Calculated properties

Within MACE-MPA-0 (machine-learned potential), U3O8 (space group P-62m, No. 189) (started as P-62m) is found to have a ΔE (vs. Cmmm phase) of -0.47 meV atom⁻¹. AuZn5 (space group P4/mmm) was studied in TPSS (remark: doubtful: it includes the strain energy of another functional's geometry), where its ΔE (vs. Cmmm phase) equals 42.63 meV atom⁻¹. Within HSE, LaPd4Zn (space group F-43m, No. 216) (remark: doubtful: it includes the strain energy of another functional's geometry) is found to have a ΔE (vs. Cmmm phase) of 120.4 meV atom⁻¹. NbSi (space group Amm2, No. 38) was studied in rSCAN (remark: doubtful: it includes the strain energy of another functional's geometry), where its ΔE (vs. Cmmm phase) equals -13.46 meV atom⁻¹.